DFT results

Hg<sub>5</sub>S<sub>2</sub>Se<sub>2</sub>Te (No. 119), (100) surface plane, 6.5 Å thick layer by PBEsol -> electron affinity 4.61 eV
YAuO2 (P63/mmc), neutral Y vacancy, 32-atom cell, from the pure elements by PBEsol -> formation energy 11.92 eV
Nb<sub>2</sub>CuAl<sub>3</sub> (No. 166), point defect Cu<sub>Al</sub><sup>0</sup>, 24-site supercell by r2SCAN -> mean outward shift of the defect site's first shell of neighbours -0.053 Å, largest shift of a host atom 0.082 Å
BaMgAg (No. 139) by r²SCAN+SOC -> volume 31.7 Å³/atom
Co<sub>3</sub>RhTe<sub>4</sub>Br<sub>4</sub> (No. 160) by r²SCAN+rVV10 -> electron effective mass 0.79 m_e
RhCo<sub>8</sub> (No. 139) by v2-sregTM -> density of states within about 0.4 eV of the Fermi level 0.991 states/eV per atom, spin polarisation near the Fermi level -62.04 %, largest spin moment on one atom 1.785 μB
MgHfIr2 (Fm-3m) by r²SCAN-L -> formation energy -0.90 eV/atom
delafossite ScCuO<sub>2</sub> (No. 166), (11-20) surface plane, 8.0 Å thick layer by PBEsol -> electron affinity 1.99 eV
CaPt<sub>3</sub>Si (No. 107) by r2SCAN -> density of states within about 0.2 eV of the Fermi level 0.240 states/eV per atom
Ni2Se3 (R-3c), (10-11) surface, 10.0 Å film by AM05 (remark: doubtful: it includes the strain energy of another functional's geometry) -> surface energy 0.74 J/m2
Ru<sub>2</sub>Rh (No. 164), (10-11) surface plane, 9.2 Å thick layer by PBEsol -> surface energy 3.20 J/m2
CaB<sub>2</sub>S<sub>4</sub> (No. 9), point defect V<sub>S</sub><sup>0</sup> (site 4 of 4), 42-atom cell, chemical potentials of the pure elements by r2SCAN -> formation energy 1.55 eV
Bi<sub>2</sub>O<sub>2</sub>Se (No. 139), point defect Ga<sub>Bi</sub>, 25% Ga doping by HSE06 -> calculated widest gap near the Fermi level 1.456 eV, calculated gap between filled and empty levels 1.456 eV
Sr3Pd4Bi2Sb2 (P-3m1), In substituting for Bi, 1 in 8 by r2SCAN -> substitution energy -0.37 eV
1T-HfTe<sub>2</sub> by HSEsol -> density of states within about 0.4 eV of the Fermi level 0.135 states/eV per atom
ScTiAg<sub>4</sub> (No. 123), (110) surface plane, 9.7 Å thick layer by r2SCAN -> calculated band gap 0.00 eV
NaH<sub>2</sub>I (No. 11), point defect Ca<sub>Na</sub>, 25% Ca doping by rev-vdW-DF2 (remark: doubtful) -> net spin moment of the cell 0.375 μB, largest spin moment on one atom 0.077 μB
In<sub>2</sub>Ga<sub>2</sub>P<sub>3</sub>As (No. 38), point defect Si<sub>In</sub>, site fraction 1/8 by r2SCAN -> lattice constant a 4.083 Å, lattice constant b 8.005 Å, lattice constant c 11.34 Å, mean distance from the doped site to its 4 nearest neighbours 2.316 Å, change in volume per atom -1.533 %
BaScAuSe<sub>3</sub> (No. 11), (010) surface plane, 4.1 Å thick layer by r²SCAN+SOC (remark: doubtful: it includes the strain energy of another functional's geometry) -> surface energy 0.39 J/m2
Fr<sub>3</sub>LuF<sub>6</sub> (No. 87) by r2SCAN -> calculated widest gap near the Fermi level 5.362 eV, calculated gap between filled and empty levels 5.362 eV
La<sub>2</sub>PtPd (No. 166), (11-20) surface plane, 4.2 Å thick layer by PET-MAD-S 1.6 (machine-learned potential) -> surface energy 0.95 J/m2
Zn<sub>2</sub>CdHgTe<sub>2</sub>Se<sub>2</sub> (No. 5) by r2SCAN -> hole mass (harmonic mean over directions) 0.181 m_e, energy of mixing from Zn2CdHgSe4 and Zn2CdHgTe4 in the I-42m structure 9.029 meV/atom
Zr<sub>3</sub>AlC<sub>2</sub> MAX phase, point defect Sc<sub>Zr</sub> (3-fold site), 4.17% Sc doping by r²SCAN+SOC -> density of states within about 0.4 eV of the Fermi level 0.282 states/eV per atom
Hf<sub>2</sub>ZrNbS<sub>8</sub> (No. 156), point defect Br<sub>S</sub> (site 1 of 8), site fraction 1/32 by HSE06+D3(BJ) (remark: doubtful: it includes the strain energy of another functional's geometry) -> substitution energy 0.50 eV
NiSeO<sub>4</sub> (No. 63), point defect Nb<sub>Se</sub>, site fraction 1/6 by r2SCAN -> substitution energy -5.95 eV
Ni<sub>4</sub>AgIn (No. 216), point defect Co<sub>Ni</sub>, site fraction 1/16 by optB88-vdW -> density of states within about 0.4 eV of the Fermi level 1.036 states/eV per atom, spin polarisation near the Fermi level -8.63 %, net spin moment of the cell 2.101 μB, largest spin moment on one atom 1.234 μB
Pb<sub>3</sub>SnS<sub>4</sub> (No. 166), (10-10) surface plane, 3.6 Å thick layer by LDA (remark: doubtful: it includes the strain energy of another functional's geometry) -> surface energy 0.57 J/m2
NbPt<sub>3</sub> (No. 139), point defect B<sub>i</sub><sup>0</sup>, 36-site supercell by HSE06 -> density of states within about 0.4 eV of the Fermi level 0.395 states/eV per atom
MoReS2Te2 (P3m1), Nb substituting for Re (site 1 of 2), 1 in 6 by LDA (remark: doubtful: it includes the strain energy of another functional's geometry) -> substitution energy -3.23 eV
Ga<sub>3</sub>Se<sub>4</sub> (No. 215), point defect V<sub>Se</sub><sup>0</sup>, 28-atom simulation cell, Se-rich chemical potentials by WC (remark: doubtful: it includes the strain energy of another functional's geometry) -> formation energy -0.82 eV
MnFeGe (No. 62), (100) surface plane, 12.8 Å thick layer by PBEsol -> surface energy 2.28 J/m2
Sc<sub>5</sub>Ru<sub>4</sub>Rh (No. 123), (110) surface plane, 6.7 Å thick layer by optB88-vdW -> density of states within about 0.2 eV of the Fermi level 1.035 states/eV per atom